| formula | symmetry | case | method | remark | result |
|---|---|---|---|---|---|
| Rb2PdF2Cl2 | Cmmm, #65 | neutral Cl self-interstitial, 28-atom simulation cell | r2SCAN | - | largest shift of a host atom 0.455 Å |
| Sc-Ni-Cu compound Sc4NiCu3 | P4/mmm, #123 | neutral vacancy on the Sc sublattice (8-fold site), 32-atom simulation cell | r2SCAN+rVV10 | - | density of states within about 0.4 eV of the Fermi level 0.704 states/eV per atom |
| W2Mo3S2Se8 | Cm, #8 | - | PET-MAD-S 1.6+D3(BJ) (machine-learned potential) | - | energy of formation -0.77 eV per atom |
| Au-Cu-Ga compound Au5Cu4Ga2 | C2/m, #12 | (1 0 0) surface plane, t_film = 8.5 Å | optB88-vdW | - | work function 4.67 eV |
| strontium iridium silicide SrIrSi | P4/nmm, #129 | - | r2SCAN | - | density of states within about 0.4 eV of the Fermi level 0.452 states/eV per atom |
| Ni-Cu-Al compound NiCu5Al4 | Cm, #8 | - | r2SCAN | - | lattice constant a 11.69 Å; lattice constant b 4.074 Å; lattice constant c 6.496 Å |
| Mn-Fe-Ga compound MnFe6Ga | P-6m2, #187 | Au-for-Fe substitution (site 2 of 2), 1/18 substitution | PBEsol | doubtful | lattice constant a 5.057 Å; lattice constant c 4.067 Å; mean distance from the doped site to its 12 nearest neighbours 2.581 Å; change in volume per atom 4.497 % |
| yttrium indium selenide YInSe3 | P21/m, #11 | (0 1 0) surface plane, t_film = 14.5 Å | PET-OMat-S (machine-learned potential) | doubtful: the cells may differ in a second way, such as a distortion that only some of them made, so their differences needn't come from the stated change | surface energy 0.43 J/m² |
| HfTaS2Se2 | C2/m, #12 | nanosheet, thickness of 2 layers | r2SCAN+D3(BJ) | - | mean distance to the nearest neighbour 2.531 Å; height between the outermost atoms 9.465 Å; mean spacing of the layers 6.153 Å |
| monazite-type SrSeO4 | - | Sc-for-Sr substitution, 1/4 substitution | PBEsol | - | net spin moment of the cell 1 μB; largest spin moment on one atom 0.299 μB |
| Au-Ag-Al compound Au14AgAl | P4/mmm, #123 | neutral vacancy on the Au sublattice (site 1 of 5), 32-atom simulation cell | PBEsol | - | density of states within about 0.4 eV of the Fermi level 0.300 states/eV per atom |
| hafnium nickel silicide Hf2NiSi2 | P4/mbm, #127 | (1 0 0) surface plane, t_film = 6.1 Å | HISS | doubtful: the gap is so narrow that the bands may be crossed or inverted | calculated smallest direct gap 0.309 eV |
| lanthanum aluminum germanide LaAlGe2 | P-3m1, #164 | - | PBEsol+SOC | doubtful: it includes the strain energy of another functional's geometry | energy of formation -0.58 eV per atom |
| In2AlGa3As4Sb2 | P1, #1 | - | PBEsol | doubtful: it relaxed to a cell whose proportions differ from the given one's by over 8% | bulk modulus 58 GPa |
| tin germanide SnGe3 | P-6m2, #187 | P-for-Ge substitution (site 4 of 6), 1/36 substitution | r2SCAN | - | lattice constant a 4.177 Å; lattice constant c 27.34 Å; mean distance from the doped site to its 4 nearest neighbours 2.602 Å; change in volume per atom -0.119 % |
| CaZr4Zn5 | P4/mmm | (110) surface, 9.5 Å film | r2SCAN+SOC | - | work function 3.85 eV |
| In7GaP6As2 | Pm, #6 | neutral In antisite on the P site (site 4 of 6), 32-atom simulation cell | AM05 | - | calculated gap between filled and empty levels 0.000 eV |
| Ir-Au-Zn compound Ir2AuZn3 | P4/mmm, #123 | (1 1 0) surface plane, t_film = 4.4 Å | WC | - | density of states within about 0.2 eV of the Fermi level 1.111 states/eV per atom |
| diamond cubic Si | Fd-3m | (311) surface, 13.1 Å film, hydrogen-capped | LDA | - | ionization potential 4.95 eV |
| Ta2V2C3 | P-1 | Hf substituting for Ta, 1 in 10 | PBEsol | - | substitution energy -0.43 eV |
| strontium magnesium platinum germanide SrMg2PtGe | I4mm, #107 | (1 0 0) surface plane, t_film = 4.4 Å | r2SCAN+SOC | doubtful | density of states within about 0.2 eV of the Fermi level 0.435 states/eV per atom |
| HfTa5C6 | P4/mmm | neutral C vacancy (site 4 of 4), 48-atom cell | r2SCAN | - | density of states within about 0.4 eV of the Fermi level 0.292 states/eV per atom |
| yttrium silicide YSi2 | - | slab cut parallel to the (10-11) plane, thickness ≈ 8 Å | HISS | - | calculated band gap 0.00 eV |
| Zr-Ni-Ag compound Zr2Ni2Ag | P4/mbm, #127 | (1 0 0) surface plane, t_film = 10.5 Å | HSE06 | - | density of states within about 0.2 eV of the Fermi level 0.502 states/eV per atom |